Q: What does r2SCAN+U give for CoFeF5 in Immm?
A: The average Bader charge of Co is 1.58 e, the average Bader charge of Fe is 2.17 e and the average Bader charge of F is -0.75 e.